Calculated properties

Within ωB97X-D3(BJ), the gas-phase protolysis Pt(MeCp)(CH3)3 + HN(CH3)2 → Pt(N(CH3)2)(MeCp)(CH3)2 + CH4 is found to have a ΔS of reaction at 1 bar and 298 K of -59.4 J/(mol K) and a zero-point energy difference (products minus reactants) of -4.4 kJ/mol. the formation of Mo(SiClF₂)Cl₄ from MoCl₅ and SiF₂ via gas-phase insertion was studied in ωB97X-D3(BJ), where its ΔS of reaction at 1 bar and 298 K equals -172.1 J/(mol K) and its zero-point energy difference (products minus reactants) equals 7.9 kJ/mol. Within ωB97X-D3(BJ), the gas-phase ligand exchange Pt(MeCp)(CH3)3 + Si2H6 → PtH(MeCp)(CH3)2 + CH3SiH2SiH3 is found to have a ΔS of reaction at 1 bar and 298 K of 16.0 J/(mol K) and a zero-point energy difference (products minus reactants) of 3.0 kJ/mol. the gas-phase conversion of WF₆ to W(CH₃O)F₅ via protonolysis by CH₃OH with release of HF was studied in ωB97X-D3(BJ), where its ΔS of reaction at 1 bar and 298 K equals 6.4 J/(mol K) and its zero-point energy difference (products minus reactants) equals -5.7 kJ/mol.